With DD-r²SCANH, we obtain for KCaClBr₂ [Cmcm] a calculated electronic band gap of 7.72 eV.